Computed values

RPBE//r2SCAN+rVV10 run on amorphous AlF3, reaction Al(hfac)* + 2 F* → Al vacancy + AlF2(hfac)(g) at a top Al atom (originally bonded to 5 F), 1.39 nm² cell (remark: not checked against measurements; one site of one small amorphous model) finished: E_des of the etch product = 1.50 eV
ωB97M-V//r2SCAN+rVV10 run on NiCl2(10-14), reaction Ni(py)* + 2 Cl* → Ni vacancy + NiCl2(py)(g) (py = pyridine) at a top Ni atom (originally bonded to 5 Cl), 1.44 nm² cell (remark: not checked against measurements) finished: E_des of the etch product = 3.43 eV
RPBE//r2SCAN+rVV10 run on bare monoclinic HfO2(-111), reaction Hf(SCH3)4* + 4 H* (on O) → Hf vacancy holding 4 H + Hf(SCH3)4(g) at a top Hf atom (originally bonded to 6 O), 1.31 nm² cell (remark: not checked against measurements; a state may be metastable; the last uptake includes an O atom's return to its site) finished: E_des of the etch product = 1.88 eV
r2SCAN+rVV10 run on bare amorphous Al2O3, reaction AlCl3(py)* + 3 H* (on O) → Al vacancy holding 3 H + AlCl3(py)(g) (py = pyridine) at a top Al atom (originally bonded to 3 O), 1.11 nm² cell (remark: not checked against measurements; one patch of a glass that a learned potential made) finished: E_des of the etch product = 2.41 eV
HSE06-D3(BJ)//r2SCAN+rVV10 run on F-terminated wurtzite ZnO(10-10) with 11.9 F/nm², reaction Zn(py)* + 2 F* → Zn vacancy + ZnF2(py)(g) (py = pyridine) at a top Zn atom (originally bonded to 4 F and 1 O), surface area of 1.34 nm² per cell (remark: not checked against measurements; a state may be metastable; the surface is metastable, as it has a lower form) finished: E_des of the etch product = 2.59 eV
RPBE//r2SCAN+rVV10 run on (100) HfF4 surface, reaction Hf(tfac)* + 3 F* → Hf vacancy + HfF3(tfac)(g) (tfac = trifluoroacetylacetonate) at a top Hf atom (originally bonded to 6 F), surface area of 1.52 nm² per cell (remark: not checked against measurements) finished: E_des of the etch product = 0.65 eV
HSE06-D3(BJ)//r2SCAN+rVV10 run on β-ZrF4(100), reaction Zr(PMe3)2* + 4 F* → Zr vacancy + ZrF4(PMe3)2(g) at a top Zr atom (originally bonded to 6 F), 1.54 nm² cell (remark: not checked against measurements; a state may be metastable) finished: E_des of the etch product = 3.58 eV
r2SCAN+rVV10 run on β-ZrF4(100) with one added ZrF4 unit, reaction Zr(acac)* + 3 F* → ZrF3(acac)(g) at the added Zr atom (originally bonded to 6 F), 1.54 nm² cell (remark: not checked against measurements) finished: E_des of the etch product = 2.66 eV
rev-vdW-DF2//r2SCAN+rVV10 run on In2O3(111) (bixbyite, Ia-3, fluorinated surface, 3.4 F/nm²), reaction In(PMe3)* + 3 F* → In vacancy + InF3(PMe3)(g) at a top In atom (originally bonded to 3 O and 3 F), surface area of 1.78 nm² per cell (remark: not checked against measurements; a state may be metastable) finished: E_des of the etch product = 5.15 eV